DFT results

| compound | symmetry | method | shear modulus μ [GPa] | tensile modulus [GPa] | measured |
|---|---|---|---|---|---|
| orthorhombic Cd3Au2 | Cmcm | r²SCAN | 22 | 61 | - |
| tetragonal Pt3Te | I4/mmm | r²SCAN+D4 | 41 | 103 | - |
| tetragonal ReW | P4/nmm | GGA-PBEsol | 152 | 398 | - |
| orthorhombic Ni4Co3LiSi14 | Immm | r²SCAN | 91 | 233 | - |
| tetragonal InRhMg | I4mm | r²SCAN | 47 | 123 | - |
| HgCdTe2 | P-4m2 | r²SCAN+rVV10 | 13 | 37 | - |
| tetragonal Pt2PI | P-4m2 | r²SCAN | 15 | 43 | - |
| rhombohedral Ni8LiO9 | R-3 | r²SCAN | 94 | 244 | - |
| tetragonal AlPt5Te2 | I4/mmm | r²SCAN+D4 | 47 | 113 | - |
| orthorhombic ScThGe2 | Pmmn | r²SCAN | 31 | 83 | - |
| tetragonal TiRu2Ge | P4/mmm | r²SCAN | 96 | 255 | - |
| monoclinic Ga2ZnTe2Se2 | C2 | r²SCAN+rVV10 | 25 | 62 | - |
| 2H-LiTaS2 | P63/mmc | r²SCAN | 65 | 158 | - |
| orthorhombic AlLaN2 | P2_12_12_1 | GGA-PBEsol | 57 | 149 | - |
| orthorhombic Ag3NaSi2O6 | Pca2_1 | r²SCAN+rVV10 | 16 | 45 | - |
| monoclinic Hg3As4O8 | P2_1/c | r²SCAN+rVV10 | 8 | 20 | - |
| orthorhombic PtGeO4 | Fdd2 | r²SCAN | 102 | 267 | - |
| monoclinic CsAsO3 | P2_1/c | r²SCAN | 10 | 26 | - |
| monoclinic V2O4F | C2/m | r²SCAN+U+rVV10 | 24 | 61 | - |
| Sr3LaAgMn2O9 | I4mm | r²SCAN+U | 64 | 166 | - |
| trigonal ScSiSe3 | P-31m | r²SCAN+rVV10 | 20 | 49 | - |
| tetragonal germanium disulfide | P4_2/nmc | r²SCAN+D4 | 19 | 47 | GeS2 (amorphous): shear modulus 6.06 GPa (glass, listed for glass transition range), Young's modulus 20 GPa |
| Mg2Ti3AlB12 | P6/mmm | r²SCAN | 173 | 405 | - |
| rhombohedral AuZn2LuTe4 | R3m | r²SCAN+rVV10 | 19 | 52 | - |